DFT results

[PBE+D3(BJ)] AlSb (aluminum antimonide), +1.6% uniaxial deformation along [110], cell otherwise fixed: frequency of the lowest Γ-point optical mode (negative values denote imaginary frequencies) = 310.2 1/cm
[DFT (PBEsol)] ordered PbMo0.5W0.5O4 in I-4, tetragonal, -2% uniaxial deformation along [110] (remark: doubtful): directionally averaged hole effective mass (harmonic mean) = 1.310 m₀